Calculated properties

crystal & system & theory & remark & d(Al–N) at the transition state for the bond being cleaved [angstrom] & magnitude of the TS imaginary frequency with the slab atoms held fixed [cm-1] & net QTAIM charge on the adsorbate in the transition state [e] & ZPE difference between transition state and initial state [eV] \\
\hline
the reaction Al(CH3CH(CH2)CH3)2(iPr-amd)* → Al(CH3CH(CH2)CH3)2* + iPr-amd* on Al/Cu-terminated θ-CuAl2(101) & iPr-amd: N,N'-diisopropylacetamidinate & rev-vdW-DF2 & the surface itself rearranges & 2.80 & 75 & -0.59 & -0.03 \\
step Al(N(CH3)2)3* ⟶ Al(N(CH3)2)2* + N(CH3)2* over Al-terminated RuAl(100) bearing 22.3 × 10¹⁴ Ru atoms cm⁻² & A = 1.61 nm² & rev-vdW-DF2 & the program warned about an electronic state; the search may have missed a lower arrangement of the layer & 2.66 & 211 & 0.32 & -0.05 \\